Calculated properties

At the PBEsol level, Tl2Ga2Te3Se [Fmm2] (remark: doubtful: the gap is so narrow that the bands may be inverted) shows a hole mass (harmonic mean over directions) of 0.353 m_e.

At the PBEsol level, the (11-20) surface of TiNiSi4 [R-3m] (3.6 Å film) shows a work function of 4.33 eV.

At the PBE level, a (100)-oriented orthorhombic Pd1 Pt1 Si2 surface [No. 31] (thickness t = 7.1 Å) shows a density of states within about 0.2 eV of the Fermi level of 0.367 states/eV per atom.

At the PBE level, monoclinic Cl2 Ni3 P2 [No. 12] shows a bulk modulus of 80 GPa.